DFT results

| Crystal | Symmetry | Theory | Remark | Result |
|---|---|---|---|---|
| GaH3Rb | P-1, no. 2 | r²SCAN | - | optical dielectric constant calculated with r2SCAN 3.02 |
| RuSi64 | P-43m, no. 215 | r²SCAN | - | rigidity modulus 66 GPa; E 162 GPa |
| NiO24Ti11 (001) surface | Pmmm, no. 47 | r²SCAN | - | E_ad of H2O on a metal(loid) cation -1.28 eV; E_ad of NH3 on a metal(loid) cation -1.13 eV; H2O adsorption energy minus NH3 adsorption energy on a metal/metalloid cation -0.15 eV |
| Cs2O3Pb2 | Cmcm, no. 63 | HSE | - | calculated lowest direct bandgap 2.55 eV; calculated fundamental gap including spin–orbit effects 2.04 eV; ρ_calc 6.22 g/cc; energy relative to competing phases -54 meV/atom |
| Bi2BeTa2O9 | Cc | r²SCAN | - | rigidity modulus 68 GPa; E 171 GPa |
| CaTi4O8 | P-1 | r2SCAN+U+rVV10 | - | formation enthalpy -3.23 eV/atom |
| Ag2Au2Ta3 | I4/mmm, no. 139 | r²SCAN | - | ρ_calc 15.63 g/cc; energy of cohesion 5.28 eV/atom; density of states at the Fermi level 0.493 per eV per atom |
| MnP-type PRu | - | r²SCAN | - | largest atomic magnetic moment 0.26 μ_B; magnetisation μ_0M 0.00 T; magnitude of the spin polarization at the Fermi level 0.00 %; magnetic energy difference ΔE = E_other − E_FM (lowest-energy other order) -8 meV per magnetic atom |
| BeC5Y6 | P63/mcm, no. 193 | r2SCAN+rVV10 | - | rigidity modulus 67 GPa; E 167 GPa |
| Ca2Fe6O11 | R32, no. 155 | r2SCAN+U | the magnetic order is undecided | largest atomic magnetic moment 4.00 μ_B; magnetisation μ_0M 0.70 T; magnetic energy difference ΔE = E_other − E_FM (lowest-energy other order) -117 meV per magnetic atom |
| HfTe4 | P4/nbm, no. 125 | HSE | - | calculated lowest direct bandgap 0.88 eV; calculated fundamental gap including spin–orbit effects 0.00 eV |
| O3PbTc | Imma, no. 74 | HSE | - | calculated lowest direct bandgap 2.59 eV |
| Ge11HfS24 | P2, no. 3 | HSE | - | calculated electronic band gap 2.98 eV |
| BaBe4CaN4 | P4/nbm, no. 125 | r²SCAN | - | ρ_calc 3.77 g/cc; energy relative to competing phases -3 meV/atom; energy of cohesion 5.06 eV/atom |
| AgS16TlZn14 | P3m1, no. 156 | r2SCANh | - | formation enthalpy -0.90 eV/atom |
| Rb2Pt2In | Immm | r2SCAN+rVV10 | - | mean atomic volume 27.8 A^3/atom |